First-principles data

Q: What does DD-PBE0 give for interstitial H in amorphous In-Ga oxide (In:Ga = 1:5) (180-atom sample no. 3, Fermi level at the conduction band minimum, against ½H2) (remark: a learned potential made the glass; not checked against measurements; includes a lasting rearrangement of the glass)?
A: The formation energy of a hydroxyl with two nearby trapped electrons at the most stable site in charge state -1 is -0.10 eV.

Q: What does HSE06 (relaxed in HSE06) give for O-vacancy defect in an a-In-Ga-O film composition of In:Ga = 1:1 (atomic) (model 4 (180 atoms/cell), Fermi level at E_C, reservoir ½O2) (remark: a learned potential made the glass; not checked against measurements; corrected for the glass's own relaxation)?
A: The ΔE_f of the most stable configuration among the sites, q = +2 is 2.14 eV.

Q: What does HSE06 (relaxed in HSE06) give for O-vacancy defect in an a-In-Ga-O film composition of In:Ga = 2:1 (atomic) (model 4 (180 atoms/cell), Fermi level at E_C, reservoir ½O2) (remark: a learned potential made the glass; not checked against measurements)?
A: The ΔE_f of the most stable configuration among the sites, q = +2 is 1.62 eV and the ΔE_f of the most stable configuration among the sites, q = 0 is 2.77 eV.

Q: What does HISS give for H interstitial in 2:1:3 (In:Ga:Zn) amorphous In-Ga-Zn oxide (model 6 (162 atoms/cell), Fermi level at E_C, reservoir ½H2) (remark: a learned potential made the glass; not checked against measurements; includes a lasting rearrangement of the glass)?
A: The formation energy of a hydroxyl with two nearby trapped electrons at the most stable site in charge state -1 is 0.30 eV.

Task: estimate the DD-PBE0 result for O-vacancy defect in an a-In-Zn-O film composition of In:Zn = 2:1 (atomic) (model 7 (168 atoms/cell), Fermi level at E_C, reservoir ½O2) (remark: a learned potential made the glass; not checked against measurements).
Answer: ΔE_f of the most stable configuration among the sites, q = +2 2.00 eV and ΔE_f of the most stable configuration among the sites, q = 0 2.26 eV

Q: What does HSE06 (relaxed in HSE06) give for V_O defect in amorphous Ga2O3 (model 3 (180 atoms/cell), Fermi level at E_C, reservoir ½O2) (remark: a learned potential made the glass; not checked against measurements)?
A: The ΔE_f of the most stable configuration among the sites, q = +2 is 3.56 eV and the ΔE_f of the most stable configuration among the sites, q = 0 is 2.92 eV.

Task: estimate the HSE06 (relaxed in HSE06) result for H_i in amorphous InGaZnO4 with a low mass density of 5.53 g/cm³ (model 7 (168 atoms/cell), Fermi level at E_C, reservoir ½H2) (remark: a learned potential made the glass; not checked against measurements; includes a lasting rearrangement of the glass).
Answer: formation energy of a hydroxyl with two nearby trapped electrons at the most stable site in charge state -1 -0.56 eV

Q: What does HISS give for V_O defect in amorphous In-Ga-Zn oxide, In/Ga/Zn = 5/1/3 (model 2 (168 atoms/cell), Fermi level at E_C, reservoir ½O2) (remark: a learned potential made the glass; not checked against measurements)?
A: The ΔE_f of the most stable configuration among the sites, q = +2 is 2.77 eV and the ΔE_f of the most stable configuration among the sites, q = 0 is 2.64 eV.